Yb6Cl13 (C2/c): calculated and measured properties

Density: calculated: DFT (r2SCAN) 5.39 g/cm³ | experiment: 5.34 g/cm³ (X-ray density)